Computed values

formula & case & functional & remark & solution energy (taking up hexagonal La2O3 and H2O and giving off monoclinic HfO2) [eV per La] & change on doping in the vacuum-level step (face near the dopants minus far face) [eV] \\
\hline
substrate-free HfO$_{2}$ film 6 cation layers thick, cut parallel to the (001) plane of the monoclinic P21/c crystal & 2×1 cell, bare, doped with 1 La for Hf and 1 interstitial H per 53 Å² cell, dopants in the second cation layer & r2SCAN+rVV10 & not checked against measurements; includes a lasting rearrangement of the host; includes a move of the H to the surface & 0.254 & -0.22 \\